Simulation summary

| Compound | Method | Result |
|---|---|---|
| C-polar (111) surface of zinc-blende SiC with NC at two-thirds of the sites and phosphorus at the rest | Our DFT code (r2SCAN) | depth of the valence band maximum below the vacuum level 10.1 eV; electron affinity χ 8.37 eV |
| Ge(111) with mixed As/CN/P termination (1/3 ML each) under +0.5% strain | Our DFT code (r2SCAN) | depth of the valence band maximum below the vacuum level 6.81 eV; electron affinity χ 6.57 eV |
| (111)-oriented diamond functionalized with one-third of a monolayer each of chlorine, hydrogen and nitrogen | VASP (HSE06) | depth of the valence band maximum below the vacuum level 6.32 eV; electron affinity χ 1.01 eV |
| H/SH-functionalized Si(111) (H:SH = 2:1, ε = −1.5%) | HSE06 | depth of the valence band maximum below the vacuum level 5.13 eV; electron affinity χ 4.14 eV |
| ⅔ H + ⅓ Br on Si(111) at −3% strain | VASP (HSE06) | depth of the valence band maximum below the vacuum level 5.17 eV; electron affinity χ 4.37 eV |
| Cl/NC-modified Si(111) (θ_Cl = 2/3, θ_NC = 1/3) | HSE06 | depth of the valence band maximum below the vacuum level 7.18 eV; electron affinity χ 6.06 eV |
| ⅔ CN + ⅓ P on the C face of 3C-SiC(111) at −1% strain | Our DFT code (r2SCAN) | depth of the valence band maximum below the vacuum level 10.4 eV; electron affinity χ 8.73 eV |
| ⅔ H + ⅓ OCH3 on the Si face of 3C-SiC(111) at +1% strain | Our DFT code (r2SCAN) | depth of the valence band maximum below the vacuum level 5.13 eV; electron affinity χ 3.49 eV |
| Si-face 3C-SiC(111) terminated with 2/3 H and 1/3 As under +1% strain | VASP (HSE06) | depth of the valence band maximum below the vacuum level 6.46 eV |
| ⅔ H + ⅓ OH on diamond (111) at −1.5% strain | HSE06 | depth of the valence band maximum below the vacuum level 4.35 eV |
| Si-face 3C-SiC(111) terminated with 2/3 F and 1/3 Cl under +2% strain | Our DFT code (r2SCAN) | depth of the valence band maximum below the vacuum level 7.66 eV |
| ⅔ H + ⅓ NH2 on diamond (111) at +3% strain | HSE06 | depth of the valence band maximum below the vacuum level 4.06 eV; electron affinity χ -1.07 eV |
| C-face 3C-SiC(111) terminated with 2/3 H and 1/3 F under +2% strain | VASP (HSE06) | depth of the valence band maximum below the vacuum level 6.11 eV; electron affinity χ 3.99 eV |
| Cl/F/N-terminated Ge(111) surface (1/3 coverage each) at a strain of −2% | HSE06 | depth of the valence band maximum below the vacuum level 6.22 eV; electron affinity χ 5.56 eV |
| (2/3 CN + 1/3 CF3)/Si(111) (ε = −2%) | HSE06 | depth of the valence band maximum below the vacuum level 8.59 eV; electron affinity χ 7.68 eV |
| C-face 3C-SiC(111) with mixed H/N/SiH3 termination (1/3 ML each) under −0.5% strain | Our DFT code (r2SCAN) | depth of the valence band maximum below the vacuum level 5.47 eV; electron affinity χ 3.79 eV |